crystal & symmetry & system & theory & remark & result \\
\hline
polar dissociation of an isolated GeCl₃I molecule to GeCl₂I⁺ and Cl⁻ by electron impact & - & - & r2SCAN-D4//ωB97X-D3(BJ) & not checked against measurements & thermochemical threshold at 0 K 8.23 eV \\
aqueous cleavage of the Si-O bond of Si(OH)-O at a bridgehead of the cage Si(OSiH2O)3SiH (a cluster model of SiO2) by water & - & associative route in pure H₂O, 3 explicit waters in addition to the reactants & ωB97M-V/SMD//B3LYP-D4 & this method missed its lab check & ΔEel(separated reactants → reactant complex) -35.4 kJ/mol; electronic energy of the Si–O bond-forming first transition state with respect to the separated reactants -7.6 kJ/mol; electronic energy change on forming the intermediate adduct from the isolated reactants -12.1 kJ/mol; E_elec of transition state TS2 (Si–O cleavage with 3-fold H transfer) relative to the sum of the isolated reactant energies 35.7 kJ/mol; ΔEel(separated reactants → product complex) -41.5 kJ/mol \\
orthorhombic Hf₂CuGe₄ & Cmcm & r2SCAN-optimized geometry with lattice parameters c < a < b & HSE & - & ballistic conductance per unit area across the (001) plane 0.379 ×10¹⁵ S/m²; ballistic conductance per unit area across the (100) plane 0.417 ×10¹⁵ S/m²; ballistic conductance per unit area across the (010) plane 0.188 ×10¹⁵ S/m²; ballistic conductance per unit area across the (110) plane 0.416 ×10¹⁵ S/m²; ballistic conductance per unit area across the (101) plane 0.364 ×10¹⁵ S/m²; ballistic conductance per unit area across the (011) plane 0.378 ×10¹⁵ S/m² \\
elementary step SiCl₂I₂* → SiCl₂I* + I* over the silicon-terminated (021) facet of C49-phase TiSi₂ (axis convention a < c < b) & - & - & r2SCAN+rVV10//rev-vdW-DF2 & not checked against measurements; the surface itself rearranges; a bond is so stretched that an adsorbate may be little more than its pieces & reaction energy at infinite separation of the adsorbed species -1.71 eV \\
bare Ru(0001) & - & C atom (in C9H15Pt; bonded to H, 2 C and Pt, and to Ru of the surface; C-C 1.46 to 1.48 Å, C-Pt 2.41 Å, C-surface Ru 2.32 Å; one of 2 alike) of the adsorbed product of the step Pt(MeCp)Me3 → C9H15Pt* + H* (Pt(MeCp)Me3 dissociates at a C-H bond of the ring's methyl), coverage 0.99 per nm² & r2SCAN+rVV10 & the product may have lower forms & bond length d(C-H) 1.08 Å; Δz above the uppermost heavy atom of the adsorbate-free surface 2.2 Å \\
Ti-site co-substituted SrTiO₃ perovskite (1 Mg + 1 W, 4-f.u. cell) & - & lowest-energy configuration found, relaxed to zero stress, space group P-1 & DD-PBE0 on r2SCAN+rVV10 geometries & not checked against measurements; its symmetry isn't settled & calculated energy gap 3.86 eV \\
the reaction Sc(C2H4)I2* → ScI2* + C2H4* on Al/Sc-terminated Al3Sc(111) & - & - & harmonic transition-state theory on r2SCAN+rVV10//rev-vdW-DF2 & the same calculation in rev-vdW-DF2 missed its lab check on barriers & log10(kf/s⁻¹) at 200 °C 7.7; log10(kf/s⁻¹) at 300 °C 8.9; log10(kf/s⁻¹) at 400 °C 9.8; lg(k_rev/s⁻¹) at 300 °C, site-normalised, unit coverages 9.1 \\
perovskite-type SrTiO₃ in which zirconium replaces 1 of the titanium atoms in 4 formula units & - & (111)-oriented film under 0% biaxial strain, space group P1, pseudocubic axes with a ≤ b ≤ c & GGA-PBEsol & not checked against measurements; for one orientation of the dopants; the cell is polar, so this may be a frozen ferroelectric's response; omits the quantum motion that keeps real SrTiO3 non-polar; includes local shifts around the defects & ionic polarisation using formal charges 15.1 μC/cm2 \\
AlMe3 adsorbed on bare tetragonal SrTiO3(001), SrO-ended & - & 0.83 intact molecules per nm² & r2SCAN+rVV10 & not checked against measurements; the real surface's reconstruction is left out; counts from the monomer, though the vapour can be largely dimers & adsorption energy (negative if bound) -3.20 eV \\
the reaction RhH(PF3)4(g) + 4 O3(g) → Rh(s) + 4 POF3(g) + 1/2 H2(g) + 4 O2(g) & - & - & r2SCAN+rVV10//rev-vdW-DF2 & this method missed its lab check, putting depositions too far uphill & ZPE-uncorrected reaction energy (electronic energies only) -16.95 eV; Gibbs reaction energy at 200 °C, all gases at 1 bar each -19.12 eV; Gibbs reaction energy at 300 °C, all gases at 1 bar each -19.56 eV; Gibbs reaction energy at 400 °C, all gases at 1 bar each -20.00 eV \\
rock salt magnesia & - & Hf replacing Mg, 1×10²⁰ cm⁻³ of defects in the +2 charge state, neglecting phonon-carrier scattering & PBEsol (partly with r2SCAN force constants) + T-matrix and Boltzmann transport & the same calculation in r2SCAN missed its lab check on dopants that give free carriers & mean rate of pure mass-difference scattering of phonons by defects at 2 THz 9.9 ns⁻¹; mean rate of pure mass-difference scattering of phonons by defects at 3 THz 400 ns⁻¹; mean rate of pure mass-difference scattering of phonons by defects at 4 THz 200 ns⁻¹; mean rate of pure mass-difference scattering of phonons by defects at 6 THz 46 ns⁻¹; mean rate of pure mass-difference scattering of phonons by defects at 8 THz 25 ns⁻¹; mean rate of pure mass-difference scattering of phonons by defects at 12 THz 20 ns⁻¹ \\
free pair of neutral chlorine and cobalt atoms & - & lowest electronic state found, head-on collision, vs. center-of-mass energy & scalar-relativistic MP2 & not checked against measurements & apsis of the collision at 1000 eV 0.4785 Å; apsis of the collision at 3000 eV 0.3215 Å \\
loss of one F atom from adsorbed SiF₃CH₃ to the Ni/Si-terminated NiSi(111) surface, leaving SiF₂CH₃* and F* & - & - & harmonic transition-state theory on RPBE//rev-vdW-DF2 & the reactant is unbound in this method, so this means little & log10(kf/s⁻¹) at 200 °C -0.2; log10(kf/s⁻¹) at 300 °C 1.8; log10(kf/s⁻¹) at 400 °C 3.2 \\
a-InZnO (In:Zn = 1:3) & - & O atom (bonded to 4 Zn; to 1 In and 3 Zn without the defect; 3.57 Å from the defect) at an O vacancy holding two H (charge +2; as one H on metal and a hydroxyl; the missing O was bonded to 1 In and 3 Zn; nearest metals Zn at 1.9 Å, Zn at 1.9 Å, In at 2.4 Å, Zn at 2.5 Å and Zn at 3.0 Å) & r²SCAN & not checked against measurements; a learned potential made the glass; without the cell's charged background, about 0.2 eV higher per unit of positive charge; with the core hole its sign may differ & initial-state O 1s core-level shift (CLS) from the mean O binding energy in the defect-free film -0.21 eV; initial-state ΔBE(O 1s) vs. the same atom without the defect 0.20 eV \\
germanium-I & - & substitutional Se, spin magnetic moments of 0 and 1 μB in charge states +2 and +1, respectively & DD-r2SCAN + one-dimensional multiphonon theory with HSE06 coupling & other routes probably dominate; such values missed their lab check badly, and real capture can be far faster & direct nonradiative multiphonon hole capture cross section at T = 300 K, initial charge state +1 4.6e-23 cm² \\
the reaction CH3CH(CH2)NCHCNC(CH2)CH3* → CH3CH(CH2)NCHCNC(CH2)CH2* + H* on Ni-terminated δ-Ni2Si(100) (axes b < a < c) & - & - & harmonic transition-state theory on RPBE//rev-vdW-DF2 & - & log10(kf/s⁻¹) at 200 °C 3.8; log10(kf/s⁻¹) at 300 °C 5.3; log10(kf/s⁻¹) at 400 °C 6.4; lg(k_rev/s⁻¹) at 300 °C, site-normalised, unit coverages 8.0 \\